Computed values

wurtzite GaN (P63mc), In on Ga's site next to Mg on Ga's site, charge 0, spin 1/2, about C1 symmetry, nucleus: Ga with 4 N at 1.91 to 1.96 Å, 1.91 Å from the atom with the most spin, the highest in isotropic coupling's size of 3 such
functional: HSE06 hybrid DFT
remark: may not be the lowest state of this charge; the cell is far too small for this state; sensitive to the k-mesh; the isotropic part lacks core polarization
gallium-69 contact hyperfine constant: -43.3 MHz
anisotropic part (A∥ − a_iso)/2 of the ⁶⁹Ga hyperfine interaction: 1.23 MHz